barium titanium oxide (BaTiO3) in P4mm, tetragonal, cleavage along the (101) plane, tetragonal perovskite structure, symmetric O/O termination, planes 0.05 Å apart; r²SCAN+rVV10 on r²SCAN geometries (remark: not checked against measurements; in r2SCAN the structure is unstable, or nearly so, even before it's strained); peak cohesive stress in unrelaxed cleavage, approximated by the stress at r2SCAN's peak-stress opening 25.4 GPa
uncovered GaN (10-10) crystal face, etch step F2(g) → 2 F (each on 1 Ga) (F2 breaking its F-F bond), lateral cell size: 0.99 nm²; r²SCAN+rVV10; highest occupied level of the slab relative to the vacuum level before reaction -5.88 eV; slab conduction band minimum (CBM) including surface states, relative to vacuum, before reaction -3.96 eV; change in outward dipole moment per cell from the initial surface to the adsorbed products -0.65 e Å
titanium aluminum nitride (Ti2AlN) in P6_3/mmc, hexagonal, Nb interstitial migration; DFT (r2SCAN); Nb magnetic moment in the lowest-energy configuration 0 μB; relaxation volume in the lowest-energy state 16.0 Å^3; d_min(Nb-Al) in the lowest-energy configuration 2.69 Å; d_min(Nb-Ti) in the lowest-energy configuration 2.84 Å
amorphous InGaZnO4 of low density (4.75 g/cm³), metal atom (of those within 4 Å) whose 1s level changes most at an O vacancy (charge +2); r²SCAN ΔSCF (remark: not checked against measurements; a learned potential made the glass; without the cell's charged background, about 0.2 eV higher per unit of positive charge; some sites include a lasting rearrangement of the glass); ΔEB(Zn 2p) relative to the Zn average in the defect-free film (mean of the 10 sites coordinated to 3 O) 0.81 eV; ΔEB(Zn 2p) relative to the Zn average in the defect-free film (mean of the 4 sites coordinated to 4 O) 0.08 eV
H-terminated Ge(111) (one H per surface Ge atom), etch step (*Ge)2Ge(OH)2 + H2O(g) + H2O(g) → (*Ge)Ge(OH)3 + *GeH + H2O(g) (H2O breaking the Ge-Ge back bond, with a second H2O as the proton's relay; once the site has reacted with 1 H2O), lateral cell size: 1.25 nm²; RPBE//r²SCAN+rVV10 (remark: not checked against measurements); combined adsorption energy E_ads of both molecules in the pre-reaction complex (negative if favourable) -0.36 eV; E(separated products) − E(separated reactants) 0.67 eV; reaction energy ΔE at the most favourable site found (isolated reactants to isolated products) 0.64 eV; relative energy of the adsorbed product state (separated reactants = 0) 0.72 eV; desorption energy E_des of the volatile product -0.05 eV
monoclinic ZrO2 in P2_1/c, monoclinic, V_O-Al_Zr pair, charge 0, spin 1/2, on the O site with 3 Zr at a mean 2.09 Å, about C1 symmetry, nucleus: O with 3 Zr at 2.05 to 2.15 Å, 4.55 Å from the atom with the most spin; PBEsol on HSE06 geometries; ¹⁷O isotropic hyperfine coupling constant -5.29 MHz; anisotropic ¹⁷O hyperfine coupling constant b (A∥ = a + 2b) -3.38 MHz; electric quadrupole interaction constant eQV_zz/h of O-17 1.66 MHz; site spin magnetisation (Voronoi-cell integration) 0.048 electrons
single O atom on free-standing 1L h-BN with a 21.8° 5–7 tilt grain boundary and B–B bonds, the defect, once relaxed, is different on its two sides, one of which is termed upper; RPBE-D3(0) on r²SCAN+rVV10 geometries (remark: barely checked against measurements); E_ads at the preferred site (vs. isolated atom, > 0 if bound) 6.75 eV; adsorption energy vs ½ O2 at the lowest-energy site -3.86 eV; lowest-energy-site energy relative to adsorption on the pristine layer -5.14 eV
ZnTe in F-43m, vacancy of Te, net spin 0 μB at charge +2 and 1 μB at charge +1; hybrid DFT (HSE06) (remark: one charge is never the lowest (negative U); such values missed their lab check); E(q = +2, Req of q = +1) − E(q = +2, Req of q = +2) 0.97 eV; E(q = +1, Req of q = +2) − E(q = +1, Req of q = +1) 0.60 eV
4H-SiC in P63mc, Mg on Si's site next to O on C's site, 4H polytype, charge -1, spin 1/2, on the hexagonal site of C and the quasi-cubic site of Si, about Cs symmetry, nucleus: Si with 3 C at 1.84 Å, with the most spin; hybrid DFT (HSE06) (remark: the isotropic part lacks core polarization); ²⁹Si isotropic hyperfine coupling constant -105 MHz; ²⁹Si dipolar hyperfine coupling T (A∥ = a_iso + 2T) -52.2 MHz
Al(CH3) adlayer on the Al/Cu-terminated (001) surface of η2-CuAl (axis setting b < c < a), periodic surface cell of 1.23 square nanometres; RPBE//rev-vdW-DF2 (remark: not checked against measurements); mean energy of formation per adsorbate from Al(s), CH4(g) and H2(g) at 0.8 per nm² 0.50 eV; mean energy of formation per adsorbate from Al(s), CH4(g) and H2(g) at 5.7 per nm² 0.32 eV; mean energy of formation per adsorbate from Al(s), CH4(g) and H2(g) at 8.1 per nm² 0.44 eV; mean energy of formation per adsorbate from Al(s), CH4(g) and H2(g) at 8.9 per nm² 0.66 eV; mean energy of formation per adsorbate from Al(s), CH4(g) and H2(g) at 9.7 per nm² 0.85 eV; mean energy of formation per adsorbate from Al(s), CH4(g) and H2(g) at 10.6 per nm² 1.02 eV
interstitial Cl in amorphous In-Ga-Zn oxide (In:Ga:Zn = 2:3:1), mean over sites; DD-PBE0 (remark: a learned potential made the glass; not checked against measurements; a lower hop is often missed; one hop doesn't show how mobile it is); minimum single-hop activation energy for Cl migration, q = -1 1.11 eV
a Ge vacancy near the interface of SiO2 on Si0.75Ge0.25(001) strained to Si, 6.1 Å into the Si0.75Ge0.25 from interface 2, at a site bonded to 1 Ge + 3 Si; HISS (remark: one site in one model; shallow levels aren't counted; a nearby site is lower; a lower state of another sort isn't counted); stable charge state q at EF = EV (Si0.75Ge0.25) 1 e; stable charge state at the CBM of Si0.75Ge0.25 -2 e
SiH3N(CH3)2 on Si-terminated NbSi2(10-12) with 7.8 preadsorbed CH3 per nm², periodic surface cell of 1.53 square nanometres; optB88-vdW//rev-vdW-DF2 (remark: the same calculation in rev-vdW-DF2 missed its lab check on clean surfaces; the surface itself rearranges; may include a further rebuilding of the surface); adsorption energy, with more negative values meaning stronger binding -0.49 eV
gas-phase reaction TiI4 + PH3 → Ti(PH2)I3 + HI; CCSD(T)//ωB97X-D3(BJ) (remark: the same calculation in ωB97M-V missed its lab check on activation energies; its basis overbinds saddles with such heavy atoms, so the barrier is probably too low); activation enthalpy ΔH‡ at 298 K for the singlet pathway from isolated reactants 147.1 kJ/mol
non-crystalline Ga-Zn oxide of metal composition Ga:Zn = 1:2, O atom (of a hydroxyl; neighbours Zn at 2.04 Å (which has 4 O), Zn at 2.05 Å (4 O), Zn at 2.12 Å (4 O); H at 0.979 Å; 0.98 Å from the defect) at interstitial H (charge +1; as a hydroxyl; nearest metals Zn at 2.3 Å, Zn at 2.4 Å, Ga at 2.5 Å, Zn at 2.5 Å and Zn at 2.5 Å); DFT (r2SCAN) (remark: such values missed their lab check; a learned potential made the glass); C_Q(¹⁷O) -5.19 MHz; quadrupolar asymmetry 0.59
nickel silicide (Ni2Si) in Pnma, orthorhombic, Mg_Si center; optB86b-vdW on r²SCAN geometries (remark: not checked against measurements); defect formation energy of dissolved Mg, chemical potentials fixed by bulk Mg and bulk Si 1.00 eV